Compound & Case & Functional & Shortest distance from the molecule's Si to the surface's W [Å] & z(Si, precursor) − z(top heavy atom, undisturbed layer) [Å] & Adsorbate net charge from Bader analysis [e] \\
\hline
bare (110) face of tungsten & (diisopropylamino)silane adsorbed on a full inhibitor layer of aniline (bound by aniline → C6H6N* + ½ H2; 2.0 per nm²), less one molecule per cell,, in-plane cell area 1.48 nm² & r2SCAN+rVV10 & 2.49 & -0.5 & -0.79 \\